First-principles data

Re₂SeTe₃ (P1̄, #2), neutral interstitial O, 36-atom simulation cell, with respect to the elemental phases; SevenNet-l3i5 (machine-learned potential) (remark: doubtful: it includes the strain energy of another functional's geometry); energy of formation -0.1 eV
HfZrPd₄In₂ (P6̄m2, #187), neutral Zr self-interstitial, 32-atom simulation cell, with respect to the elemental phases; DFT-r2SCAN; energy of formation 0.9 eV
VWCr₂ (P4/mmm, #123), neutral vanadium vacancy defect, 32-atom simulation cell, with respect to the elemental phases; DFT-HSE06 (remark: doubtful: it includes the strain energy of another functional's geometry); energy of formation 5.2 eV
BiGaO3 (Cm), neutral Bi vacancy, 30-atom cell, from the pure elements; rMS-RPBEl (remark: doubtful: it includes the strain energy of another functional's geometry); energy of formation 5.3 eV
Sr₃NiAl₃Ge₂ (P31m, #157), neutral Al self-interstitial, 27-atom simulation cell, with respect to the elemental phases; AM05 (remark: doubtful: it includes the strain energy of another functional's geometry); energy of formation 0.5 eV
Co₃Cu₂ (Cm, #8), neutral Co vacancy defect (site 5 of 6), in the copper-rich limit, using a cell of 30 atoms; PET-OMat-S (machine-learned potential); energy of formation 1.4 eV
PbCd₅S₂Se₄ (Cm, #8), neutral S vacancy defect (3-fold site), 36-atom simulation cell, with respect to the elemental phases; DFT (LDA) (remark: doubtful: it includes the strain energy of another functional's geometry); energy of formation 3.1 eV
MgAuCu2 (P4/mmm), neutral Mg vacancy, 32-atom cell, from the pure elements; DFT-r2SCAN; energy of formation 1.6 eV
InSbSeTe₂, neutral Te vacancy defect (next to 3 In) in a sheet, 35-atom simulation cell, with respect to the elemental phases; DFT-r2SCAN (remark: doubtful: the k-mesh, or the interpolation on it, may be too coarse); energy of formation 1.3 eV
Zr₂IrPt₃Si₄ (P4̄m2, #115), neutral Si self-interstitial, 40-atom simulation cell, with respect to the elemental phases; DFT (LDA) (remark: doubtful: it includes the strain energy of another functional's geometry); energy of formation 2.6 eV
Hf₆TiC₇ (R3̄m, #166), neutral C self-interstitial, 42-atom simulation cell, with respect to the elemental phases; DFT-HSE06 (remark: doubtful: it includes the strain energy of another functional's geometry); energy of formation 2.6 eV
HfTiInAl (P4mm, #99), neutral Ti on the Hf site, 32-atom simulation cell, with respect to the elemental phases; OFR2 (remark: doubtful: it includes the strain energy of another functional's geometry); energy of formation 0.0 eV